r2SCAN meta-GGA predicts that a Ga atom (bonded to 4 O; 3.99 Å from the defect) at interstitial H (charge -1; as H on metal; nearest metals Zn at 1.6 Å, Zn at 1.7 Å, Ga at 3.7 Å, In at 3.8 Å and Zn at 3.9 Å) in a-InGaZnO₄ at a low density of 4.75 g/cm³ (remark: such values missed their lab check; a learned potential made the glass; usually not the lowest form at this charge; includes a lasting rearrangement of the glass) has a C_Q(⁷¹Ga) of 30.2 MHz and an EFG tensor asymmetry of 0.85. rev-vdW-DF2 predicts that W in place of one Mo atom 0.6 Å below the Si-terminated Mo3Si(110) surface (remark: this method missed its lab check on pure metals) has a substitutional energy of W at the Mo site (μ_W and μ_Mo from the pure solids) of 0.39 eV and an energy change on moving the impurity to this site from an equivalent site 4.1 Å below the surface of 0.04 eV.